Computed values

LiMg2Pd5B2 (P4/mbm)
functional: r²SCAN
volume: 13.2 Å3/atom